Calculated properties

Compound	Symmetry	Case	Functional	Remark	Substitutional energy [eV]
Ti2V2GeSi	P4mm	Zr_V, on 1 of 8 sublattice sites	rev-vdW-DF2	doubtful: it includes the strain energy of another functional's geometry	0.80
alpha-PbO2-type SnO2	Pbcn	Li substituting for Sn, 1 in 16	MACE-MPA-0 (machine-learned potential)	-	4.34
Ba-Cu-Zn-Al compound BaCuZnAl	R3m	Ge_Al, on 1 of 8 sublattice sites	PBEsol	-	-0.18
Ag4SiSe4	Cm	Pb_Ag (site 2 of 3), on 1 of 16 sublattice sites	HSE06	doubtful: it includes the strain energy of another functional's geometry	0.39
magnesium mercury telluride MgHg2Te3	Imm2	Zn_Mg, on 1 of 5 sublattice sites	PBEsol	-	0.84
silver tin arsenide AgSn2As3	Cc	In_Sn (site 2 of 2), on 1 of 12 sublattice sites	r²SCAN	-	-0.26
Cu3Au-type PtCu3	-	Mg_Pt, on 1 of 8 sublattice sites	PBEsol	-	0.07
rubidium lead zinc fluoride Rb2PbZnF6	Fm-3m	Br_F, on 1 of 24 sublattice sites	LDA	doubtful: it includes the strain energy of another functional's geometry	2.78
hexagonal Sb2Te	P-3m1	Br substituting for Te (3-fold site), 1 in 12	HSE06+D3(BJ)	-	0.12
Ni-Cu-Al compound NiCu6Al	P4/mmm	Ag_Cu (next to 2 Al, 8 Cu and 2 Ni), on 1 of 24 sublattice sites	r²SCAN	-	0.66
rock-salt columbium carbide	-	Ba_Nb, on 1 of 16 sublattice sites	r²SCAN	doubtful: two programs disagree under PBEsol	8.49
Y-Cu-Zn-Ga compound Y4Cu2ZnGa	R-3m	Sn_Ga, on 1 of 4 sublattice sites	PBEsol	-	-0.25
iron nickel boride FeNiB	Pnma	O_B, on 1 of 8 sublattice sites	r²SCAN	doubtful	0.65
Ge4Sb4S5Te5	P1	Cl_S (site 4 of 5), on 1 of 10 sublattice sites	rVV10	-	-0.28
Zr-Pt-Ga-Bi compound Zr2Pt2GaBi	I-42d	Tl_Ga, on 1 of 4 sublattice sites	r2SCAN+SOC	-	0.94
Ti3TaC2N2	R-3m	Nb_Ta, on 1 of 4 sublattice sites	PET-MAD-S 1.6 (machine-learned potential)	-	0.13